Mo6NiZn3N2 (P21); r²SCAN; computed energy band gap: 0.00 eV
NaNbF6 (R-3); G0W0 with spin-orbit coupling; computed energy band gap: 10.12 eV
Cu16ZnGa6TiB8S32 (P-4); r2SCANh; computed energy band gap: 1.16 eV
Sr3Ca2As2Te2 (R-3m); HSE; computed energy band gap: 2.26 eV
MgSc2HfTe6 (C2/m); r2SCAN+rVV10; computed energy band gap: 0.68 eV
Th3Sc3Zr4Pt7Au3Pb7Sn3 (R3m); HSE06 with spin-orbit coupling; computed energy band gap: 0.45 eV
InAl2Sb3 (Cmc21); r2SCAN+rVV10; computed energy band gap: 1.10 eV
Cs3SeS4 (P-1); r2SCAN+rVV10; computed energy band gap: 1.18 eV
Hf2TiO6 (C2/c); r²SCAN; computed energy band gap: 3.67 eV
Nb4Pt4In3Ga (Pmm2); r2SCAN+rVV10; computed energy band gap: 0.00 eV
KBaScPoO6 (P4/nmm); HSE; computed energy band gap: 2.66 eV
KCdAlP2 (P2/m); HSE; computed energy band gap: 1.90 eV
Mg7Zn5O12 (P4/mmm); r²SCAN; computed energy band gap: 2.62 eV
Cs2AgH2I2F3 (C2); r2SCAN+rVV10; computed energy band gap: 3.20 eV
CsSi3BP4 (P21/m); vdW-DF-cx; computed energy band gap: 0.12 eV
In2SnO5 (C2/c); HSE; computed energy band gap: 3.00 eV
Na7Mg8CdOF23 (Pm); HSE; computed energy band gap: 5.30 eV
Li2Al2GeTe6 (C2); DD-RSH-CAM with spin-orbit coupling; computed energy band gap: 1.67 eV
RbCu10MnSb4S12Cl (Fmm2); HSE; computed energy band gap: 1.87 eV
pyrochlore yttrium dititanate; HSE; computed energy band gap: 4.50 eV
SrAg15CuCd7Ge8Se32 (P1); HSEsol; computed energy band gap: 0.89 eV
Hg2(HF)(OH)2F2 (P21); DD-r2SCANH with spin-orbit coupling; computed energy band gap: 4.53 eV
Sn9Nb5Se19 (Amm2), spin-restricted; r2SCAN+rVV10; computed energy band gap: 0.00 eV
Ta2CoAu (P4/nmm); r²SCAN; computed energy band gap: 0.00 eV